[r²SCAN] SmPtSb in F-43m, (3 1 0) surface: surface formation energy = 1.2 J/m2